Compound; Case; Theory; Remark; Result
PtSSe (S/Pt/Se, bottom to top) atop monolayer SnS2, AbC AcB stacking; stacking sequence read from the bottom up, capital letters denote anions, lattice-matched by strain; rev-vdW-DF2 with spin-orbit coupling; not checked against measurements; "valence band edge Ev relative to the upper vacuum level (at fractional position 0.34 along the line from Γ to K) -5.494 eV; layer 1 character of the valence-band maximum (bottom layer = 1) 13 %; layer 2 character of the valence-band maximum (bottom layer = 1) 87 %; M-point conduction-band minimum (CBM) measured from the upper-surface vacuum level -4.705 eV; CBM weight on layer 1 from the bottom 94 %; CBM weight on layer 2 from the bottom 6 %"
bilayer of GaSe-type Ga2SSe (S-Ga-Ga-Se from the bottom) on PtSe2 in AbC BaaB stacking; stacking sequence read from the bottom up, capital letters denote anions, lattice-matched by strain; rev-vdW-DF2; not checked against measurements; "absolute VBM position (referenced to the vacuum above) -5.418 eV; E_CBM w.r.t. the vacuum above the top surface -4.199 eV"
α-In2Se3-type monolayer In2S2Se (S-In-S-In-Se, bottom to top); relaxed from a polar start, tetrahedral metal below and octahedral metal above; PBEsol; "not checked against measurements; another form is lower than the polar one"; "absolute VBM position (referenced to the vacuum above) -6.253 eV; E_CBM w.r.t. the vacuum above the top surface -5.740 eV"
AP-stacked CdI2-type ZnBr2-on-SnS2 bilayer in the AbC BaC registry; stacking sequence read from the bottom up, capital letters denote anions, lattice-matched by strain; LDA; not checked against measurements; "absolute VBM position (referenced to the vacuum above) -6.768 eV; E_CBM w.r.t. the vacuum above the top surface -5.308 eV"